Calculated properties

## HCOOH* → CHOH* + O* on ethylbenzene-precovered Ru(10-15) (1.8 molecules/nm²), 1.69 nm² cell, PhEt: ethylbenzene
RPBE//rev-vdW-DF2 results
reverse activation energy relative to the separately adsorbed products: 1.72 eV

## Rh(Me-amd)(CO)2 adsorbed on Rh(111) precovered with 6.4 CH3 per nm², 1.57 nm² cell, Me-amd: N,N'-dimethylacetamidinate
optB88-vdW//rev-vdW-DF2 results
remark: the same calculation in rev-vdW-DF2 missed its lab check on clean surfaces; a ligand is bound by another atom than usual
ΔE_ads relative to the clean surface (positive = weaker adsorption): 0.85 eV

## transition state for the gas-phase ligand-exchange reaction SiH2I2 + Al(CH3)2Cl → SiHClI2 + AlH(CH3)2, singlet reaction channel
ωB97X-D3(BJ) results
magnitude of ν_imag: 62 cm^-1
Si–Al distance for the extra bond between the two reactants: 2.90 Å
bond order (Mayer) of the additional Si···Al bonding interaction between the reactants: 0.17
sum of Hirshfeld charges on the atoms of the first reactant: -0.11 e

## V on W's site in amorphous Ta40W35Si25, mean over sites
PBEsol on r2SCAN geometries results
remark: not checked against measurements; a learned potential made the glass; only 2 sites gave a value
site-substitution energy against elemental bulk V and W: -0.46 eV

## gallium zinc oxide (amorphous, 2 Ga per 1 Zn), O atom (bonded to 2 Ga and 2 Zn; 2.82 Å from the defect) at an O vacancy (charge +2; the missing O was bonded to 2 Ga and 1 Zn; nearest metals Zn at 2.4 Å, Ga at 2.5 Å, Ga at 2.8 Å, Ga at 2.9 Å and Zn at 3.3 Å)
LAK on r2SCAN geometries results
remark: such values missed their lab check; a learned potential made the glass
electric quadrupole coupling constant C_Q of the O-17 nucleus: -2.24 MHz

## hydroxylated hexagonal La2O3(0001) (10.0 OH/nm²), surface O atom (bonded to H and 2 La, and to Al of the adsorbate; 0.2 Å above the adsorbate-free surface's top heavy atom) beside the adsorbed product of the step O-AlCl2* + H2O → O-AlCl(OH)* + HCl (earlier: AlCl3 monomer binds at O-H and loses Cl as HCl), θ = 0.83 nm⁻²
HSE06 ΔSCF on r2SCAN+rVV10 geometries results
remark: its lab check passed, but had no case like this; one of several forms of this termination; the surface is metastable, as it has a lower form; the substrate's O line converged slowly; the product may have lower forms; a little less sure, as it converged slowly
O 1s chemical shift referenced to the substrate's own O 1s line: 3.73 eV

## galena (PbS) (Fm-3m), Rh on Pb's site, in the growth that favours it most, with chemical potentials relative to the elements of -0.24 eV for Rh and -0.41 eV for Pb
r2SCAN+rVV10 with HSE06 band edges results
remark: the defect may not keep this charge in a larger cell; not checked against measurements
E_f(q = +3, E_F = E_VBM): 1.95 eV
E_f(q = +2, E_F = E_VBM): 1.70 eV

## OH-terminated α-cristobalite SiO2(101) with 4.9 single Si-OH groups per nm², band of the wag of CH2 bonded to C and Ru (the higher in wavenumber of 2 such; one mode per cell) at the reacting site after the step O-H* + Ru(EtCp)(dmpd) → O-Ru(dmpd)* + EtCpH (dmpd = 2,4-dimethylpentadienyl), in-plane cell area of 1.6 nm²
DFT (PBEsol) results
remark: such values missed their lab check in r2SCAN+rVV10; the product may have lower forms
harmonic frequency: 1023 cm^-1

## inward nitrogen diffusion at Al3Ta(110) (Al-terminated), most weakly bound N adatom at a coverage of 4.3 atoms/nm² (3 per cell), the rest remaining adsorbed, from its most stable surface site to its most stable subsurface site within 2.15 Å of the surface
rev-vdW-DF2 + harmonic transition-state theory results
remark: not checked against measurements
log₁₀ k (T = 200 °C, k in s⁻¹): 0.6
log₁₀ k (T = 300 °C, k in s⁻¹): 2.8
log₁₀ k (T = 400 °C, k in s⁻¹): 4.3

## Si, B–Mn defect pair (B_{Si}–Mn_{i}), net magnetization 5 μB (q = +1), 4 μB (q = 0)
DD-r2SCAN results
generalised configuration coordinate offset ΔQ between the +1 and 0 charge states: 0.90 amu^½ Å
maximum displacement of any atom between the q = +1 and q = 0 geometries: 0.06 Å

## otherwise clean GaAs(001)-c(4×4)α, reaction AsH2C(CH3)3(g) + Cl* → AsHC(CH3)3* + HCl(g) (exchange with a surface group; the molecule's H atom bonds to the surface group's Cl atom, and the rest of the molecule stays on the surface) at a surface Ga atom, one neighbouring As carries H, the dimer sits mid-block, 1.28 nm² cell
r2SCAN+rVV10 results
remark: not checked against measurements; the barrier may be largely the molecule's release from another site
forward reaction barrier from the adsorbed state: 1.72 eV
ΔE‡ measured from the infinitely separated reactants: 0.61 eV

## bond scission in SiH3CH3* to give CH3* and SiH3* on Si-terminated CoSi2(111) with a pre-existing Co adlayer of 5.4 atoms per nm², in-plane cell area 1.12 nm²
rev-vdW-DF2 results
remark: not checked against measurements; an adsorbed state may be short-lived; it may split as it lands; the program warned about an electronic state
reaction energy E_rxn, non-interacting separate adsorbates: -0.55 eV

## tetragonal Al-Hf compound Al3Hf (I4/mmm, no. 139), free-standing (101) slab, 0.81 nm thick,, D0_22, 9-layer slab, both surfaces Al-terminated, cleavage plane 0.90 Å above the next Al plane, T = 300 K, transport along [1-1-1]
PBEsol on rescaled r2SCAN geometries results
remark: not checked against measurements; partly reconstructed from the ideal cut
Sharvin conductance per unit width with E_F shifted by -0.2 eV: 4.51 G₀/nm
Sharvin conductance per unit width with E_F shifted by -0.1 eV: 3.80 G₀/nm
Sharvin conductance per unit width with E_F shifted by +0.1 eV: 3.43 G₀/nm
Sharvin conductance per unit width with E_F shifted by +0.2 eV: 3.83 G₀/nm

## a Si vacancy near the interface of Hf0.5Zr0.5O2/SiO2 on Si(001), 1.7 Å into the Si from interface 1, the upper (001) face of Si against SiO2, at a site bonded to 4 Si
hybrid DFT (HSE06) results
remark: one site in one model; one charge is only metastable; the defect moves or rebonds away from this site; includes a wider rearrangement of the stack; this method missed its lab check
Fermi energy relative to the Si VBM at which charge states +2 and 0 are equally stable: -0.09 eV
E_C − E_t (+2/0, Si): 1.22 eV
defect level (+2/0) above E_V of a-SiO2: 3.88 eV
energy from the +2/0 transition level up to the amorphous SiO2 CBM: 3.59 eV
defect level (+2/0) above E_V of a-Hf0.5Zr0.5O2: 3.02 eV
energy from the +2/0 transition level up to the amorphous Hf0.5Zr0.5O2 CBM: 2.29 eV

## amorphous indium gallium zinc oxide with an atomic ratio of In:Ga:Zn = 2:1:1, O atom (bonded to 3 In and 1 Ga; 3.77 Å from the defect) at an O vacancy holding two H (charge 0; as two H on metals; the missing O was bonded to 1 In, 2 Ga and 1 Zn; nearest metals Ga at 1.7 Å, Zn at 1.8 Å, In at 2.2 Å, Ga at 3.1 Å and In at 3.7 Å)
DFT (r2SCAN) results
remark: not checked against measurements; a learned potential made the glass; with the core hole its sign may differ
O 1s XPS binding energy shift (initial-state approximation) referenced to the mean of all O sites in the defect-free film: 0.27 eV
change in the atom's initial-state O 1s binding energy on introducing the defect: 0.08 eV

## LaF3(0001) surface, ligand transfer F* + Zn(CH3)2 → CH3* + ZnF(CH3), which hands CH3 to a top La atom (originally bonded to 9 F), surface area of 1.33 nm² per cell
r2SCAN+rVV10 results
remark: the ligand ends on another atom
ΔZPE of reaction (separated reactants → separated products): -0.02 eV

## O-vacancy defect near the interface between Al2O3 and Si(001), 5.3 Å inside the a-Al2O3 layer, measured from interface 2 at the lower Si (001) face, site with 3 Al neighbours
HISS results
remark: one site in one model; one charge is only metastable; includes a wider rearrangement of the stack; not converged with the cell's size; a lower structure may be missing; the same calculation in HSE06 missed its lab check
Fermi energy relative to the Si VBM at which charge states +2 and +1 are equally stable: 1.51 eV

## bare Ir(111), ordered monolayer of the carboxylic acid C12H24O2 (R-COOH → RCOO* + ½ H2, R = undecyl), 3.93 molecules per nm², 1 per cell
BEEF-vdW on rev-vdW-DF2 geometries results
remark: not checked against measurements
Φ_bare: 5.71 eV

## amorphous HfO2 with 6.7 OH groups/nm², surface Hf atom (bonded to 6 O and H; 3.0 Å below the adsorbate-free surface's top heavy atom) beside intact adsorbed SiH3Cl, θ = 0.84 nm⁻²
r2SCAN ΔSCF on r2SCAN+rVV10 geometries results
remark: its lab check passed, but had no case like this; one small patch, and a learned potential made the glass; its calibration, in a metal, may not carry over; at best metastable, as a reacted form is lower; less sure for a transition metal in a compound
Hf 4f7/2 BE (vs. E_vac of the adsorbate-free surface, one-point calibration to experiment): 20.79 eV

## alpha-quartz GeO2 (P3121, no. 152), Cr interstitial
hybrid DFT (HSE06) results
remark: this charge state isn't settled
closest chromium–oxygen distance, charge state -1: 1.86 Å

## amorphous HfO2 on amorphous InGa3Zn2O8, added F atom (bonded to 2 Hf at 2.14 to 2.16 Å with an angle of 100°; 0.5 Å into the amorphous HfO2 from the interface) at an O vacancy with added 2 F (charge 0; 0.2 Å into the amorphous HfO2 from the interface) in a stack
HSE06 ΔSCF results
remark: atoms' shifts narrowly missed their lab check; one small model of the interface; includes a wider rearrangement of the stack; a lower structure may be missing
core-level F 1s binding energy (on a scale that puts the mean O 1s line of the amorphous HfO2 at 531 eV, calibrated to one measured line of each element): 686.30 eV

## InF3(01-12), ligand transfer F* + Si(CH3)3(NMe2) → NMe2* + SiF(CH3)3, which hands NMe2 to a top In atom (originally bonded to 6 F), 1.17 nm² cell
rev-vdW-DF2//r2SCAN+rVV10 results
remark: not checked against measurements
ΔE_ads before reaction (negative if bound): -0.90 eV
energy change of reaction, separated reactants to products after desorption: -0.84 eV
reaction energy from the separated reactants to the adsorbed products, before desorption: -0.70 eV

## indium zinc oxide (amorphous, 5 In per 1 Zn), O atom (bonded to 3 In and 1 Zn at 2.02 to 2.19 Å), defect-free, melt-quenched sample 6
HSE06 on r2SCAN geometries results
remark: such values missed their lab check; a learned potential made the glass
electric quadrupole coupling constant C_Q of the O-17 nucleus: -1.80 MHz

## Ru transport along the coincidence interface of Mo(110) with TiN(111), Ti-terminated, lattices matched 14:13 by surface cells, in-plane rotation 0.8°, TiN lattice strained to fit by 0.2% and -2.7%
RPBE results
remark: the same calculation in r2SCAN missed its lab check; an idealized interface
substitutional Ru energy relative to the most stable Ru site there: 0.00 eV
energy of the Ru–vacancy complex on Mo sites above the most stable Ru configuration there: 2.33 eV
E(Ru interstitial or interstitialcy) − E(most stable Ru state there): 3.60 eV

## orthorhombic HfSi2 (hafnium silicide) (Cmcm, no. 63), C49, cell axes c < a < b, [100] tensile loading with transverse stresses relaxed to zero
DFT (r2SCAN) results
remark: past the first instability in r2SCAN
min. Si-Si distance at max. stress (neighbors defined at zero strain): 2.41 Å
length of the longest original Si–Si bond at the stress maximum: 2.83 Å
minimum Hf–Si distance at maximum stress among atoms that are neighbors in the unstrained crystal: 2.73 Å
max. Hf-Si interatomic distance at max. stress (zero-strain neighbor list): 3.13 Å

## MoOCl3 on Al-precovered Mo(110) (14.3 Al/nm²), in-plane cell area 1.12 nm²
rev-vdW-DF2 results
remark: it may split as it lands
net Bader charge of the adsorbate: -2.59 e
change in surface work function after adsorption: 0.46 eV
highest adsorbate normal-mode frequency (harmonic approximation): 626 cm^-1

## tetragonal GaAlSb2 (gallium aluminum antimonide) (P-4m2, no. 115), Ru interstitial, ordered alloy
r2SCAN+rVV10 results
Q_Bader(Ru), q = +2: -0.31 e
Q_Bader(Ru), q = +1: -0.38 e
Q_Bader(Ru), q = 0: -0.42 e

## amorphous In2O3 (a-In2O3), In atom (bonded to 7 O; to 6 O without the defect; 3.93 Å from the defect) at an O vacancy (charge +2; the missing O was bonded to 3 In; nearest metals In at 2.3 Å, In at 2.3 Å, In at 2.6 Å, In at 3.0 Å and In at 3.5 Å)
LAK on r2SCAN geometries results
remark: such values missed their lab check, which had only other elements; a learned potential made the glass; includes a lasting rearrangement of the glass
¹¹⁵In quadrupolar coupling constant C_Q: 161 MHz

## 4H-SiC, F–Ga defect pair (F_{C}–Ga_{Si}), 4H polytype, charge +1, spin 1/2, on the hexagonal site of Si and the quasi-cubic site of C, about C1 symmetry, nucleus: F with 2 Si at 1.87 to 1.88 Å, part of the defect, 2.57 Å from the atom with the most spin
PBEsol on HSE06 geometries results
remark: this charge is never the stable one
Voronoi atomic spin population ρ: 0.113 electrons

## β-Si3N4 (P63/m), vacancy of Si next to interstitial H, net spin 0 μB at charge -1 and 1 μB at charge -2, in a metastable form at charge -2
HISS results
remark: a lower electronic state was found; one charge is never the lowest (negative U); one vibration describes it poorly; such barriers missed their lab check, and real ones can be far lower
ΔE_b for hole capture, q = -2 (classical, from potential energy curves along the configuration coordinate): 0.00 eV
Marcus hole-capture barrier, q = -2: 0.00 eV

## thermal ALD of W on W(110) from WOCl4, then SiH4, doses: 10 Pa for 2 s then 100 Pa for 10 s, with 5 s purges
a mean-field microkinetic model on rev-vdW-DF2 (worse than guessing on published processes) results
remark: this model missed its lab check; some by-products' volatility is assumed; rests on which adsorbates are assumed to crowd each other; the precursor may go on decomposing, so the real window may end far lower; the film may be impure; by-products leave only because the model's crowding weakens their binding; the window has gaps
upper temperature limit of the ALD window (scanned from 50 to 400 °C): 400 °C

## amorphous In-Ga-Zn oxide (In:Ga:Zn = 2:1:2), O atom (bonded to 1 In, 1 Ga and 2 Zn; 2.79 Å from the defect) at interstitial H (charge -1; as H on metal; nearest metals In at 1.8 Å, In at 2.0 Å, Zn at 2.4 Å, Zn at 2.7 Å and In at 3.2 Å)
HSE06 on r2SCAN geometries results
remark: such values missed their lab check; a learned potential made the glass; usually not the lowest form at this charge
electric quadrupole coupling constant C_Q of the O-17 nucleus: -2.04 MHz